Computed values

Y₃N₂ in R3̄m by r²SCAN+D4 -> volume 18.4 Å³/atom